r2SCAN gives Mo1 O12 W3 (Pmmm) ((010) in-plane biaxial strain of +1.6%, no out-of-plane cell relaxation) (remark: doubtful) a hole effective mass m$_{h}$* harmonically averaged over directions of 1.724 m₀.

HSE06@PBE gives La1 Lu1 Mg1 O4 (Aem2) (under 6 GPa) a theoretical E$_{g}$ (direct) of 5.921 eV.

MACE-MPA-0 (machine-learned potential) predicts that Cu1 Na5 O2 Te1 (P4/mmm) has a heat of formation of -1.1 eV atom⁻¹.

r2SCAN gives Fe3CoPtNi7 (Pmmm) a density of states N(E) averaged over approximately E$_{F}$ ± 0.4 eV of 0.545 states/eV per atom, a spin polarization near E$_{F}$ of -48.10 %, a Voigt–Reuss–Hill shear modulus of 105.8 GPa, a Hill Young's modulus E$_{H}$ of 272.2 GPa, a largest single-site spin moment (m$_{max}$) of 3.225 μ_B and a Poisson's ratio (Hill) of 0.286.